At the PET-OMat-S+D3(BJ) (machine-learned potential) level, a neutral Ga interstitial in InGaSSe [P-6m2] (32-atom cell, from the pure elements) shows an energy of formation of 0.94 eV. According to HSE06@PBE, the (001) surface of Ge2Si3 [C2/m] (16.0 Å film, hydrogen-capped) has an E_vac − E_VBM of 5.04 eV. According to PW91, the (10-10) surface of TiVC2 [R-3m] (5.2 Å film) has a D(E) averaged from about 0.2 eV below to about 0.2 eV above E_F of 0.594 states/eV per atom. At the DFT-PBEsol level, a neutral Si vacancy in Sn4SiGe3 [P3m1] (32-atom cell) shows a D(E) averaged from about 0.4 eV below to about 0.4 eV above E_F of 0.262 states/eV per atom. At the DFT-HSE06 level, cubic RbBH4(001) [F-43m] (10.4 Å thick film) shows an electron affinity of 0.79 eV. According to r2SCAN+D3(BJ), an isolated sheet of Cd2PCl [P3m1] (2 layers thick) (remark: doubtful) has an E_vac − E_F of 4.52 eV. At the DFT-r2SCAN level, the (10-10) surface of Al2NP [R-3m] (5.5 Å film) (remark: doubtful: it includes the strain energy of another functional's geometry) shows a γ_surf of 0.31 J m⁻². When YTiO3 (Pnma) is measured, the ordered moment is 0.77 μB (powder, for Ti, low temperature, neutron diffraction). According to DFT-r2SCAN, YTiO3 [R3c] has a D(E) averaged from about 0.4 eV below to about 0.4 eV above E_F of 0.341 states/eV per atom and a maximum spin magnetic moment on a single atom of 0.835 Bohr magnetons. According to MACE-MPA-0 (machine-learned potential), Fe2CoNi [Pmmm] has a K_0 of 147 GPa. At the DFT-PBE level, a substitutional Au impurity in face-centered cubic Ag (3.7% Au substitution) shows a unit-cell edge length a of 4.151 angstrom, an average distance from the dopant site to its 12 nearest neighbors of 2.938 angstrom and a relative variation of the volume per atom of 0.204 %. According to DFT-PBE, TiGeSi(010) [Imm2] (8.7 Å thick film) has a D(E) averaged from about 0.2 eV below to about 0.2 eV above E_F of 0.445 states/eV per atom. According to DFT-r2SCAN, a neutral W-site vacancy in TiWSi4 [F222] (36-atom simulation cell) has a D(E) averaged from about 0.4 eV below to about 0.4 eV above E_F of 0.314 states/eV per atom. At the rev-vdW-DF2 level, a sheet of SnZnSSe [R3m] (3 layers) shows an average nearest-neighbor distance of 2.504 angstrom, a z_max − z_min of the atomic positions of 20.68 angstrom and a mean layer spacing of 7.907 angstrom. According to optB86b-vdW, Cl substituting for S (next to 3 Ta) in TaWS4 [P-6m2] (site fraction 1/16) (remark: doubtful: it includes the strain energy of another functional's geometry) has a substitution energy of -0.65 eV. According to optB88-vdW, ordered Sc0.75In0.25N(11-20) [R-3m] (6.5 Å thick film) has an E_vac − E_VBM of 4.36 eV. According to DFT (LDA), ordered Sn0.5Ge0.5Sb2S1.5Te2.5 [Pm] has a mean atomic volume of 27.5 Å3/atom. According to DFT-PBE, Rh substituting for Pt (next to 6 Te) in PtSeTe [P-3m1] (site fraction 1/8) has a D(E) averaged from about 0.4 eV below to about 0.4 eV above E_F of 0.393 states/eV per atom. At the DFT-PBEsol level, a neutral O-site vacancy (next to 2 Ge and 1 Sn) in ordered Sn0.25Ge0.5Si0.25O2 [Cmmm] (supercell size: 24 atoms, reference: pure elements) shows an energy of formation of 3.98 eV. At the DFT-r2SCAN level, a sheet of Nb2STe3 shows a D(E) averaged from about 0.4 eV below to about 0.4 eV above E_F of 0.598 states/eV per atom. At the LAK level, TlAg3Se2 [C2/m] shows a mean atomic volume of 26.4 Å3/atom. At the DFT-PBEsol level, Ge substituting for Si (site 1 of 4) in ZrTi2PtSi4 [Pm] (site fraction 1/16) shows a unit-cell edge length a of 5.166 angstrom, a length of lattice vector b of 3.781 angstrom, a c of 6.277 angstrom, an average distance from the dopant site to its 10 nearest neighbors of 2.677 angstrom and a relative variation of the volume per atom of 0.536 %. At the DFT-PBEsol level, Be [P63/mmc] shows a (ρλ)_c of 24.44 10⁻¹⁶ Ω m². At the rigid-ion Morse (force field) level, ilmenite-type ZnSnO3(0001) [R-3] (14.0 Å thick film) shows a γ_surf of 0.87 J m⁻². According to WC, pyrite-type PdSb2(111) (11.2 Å thick film) has an E_vac − E_F of 4.41 eV.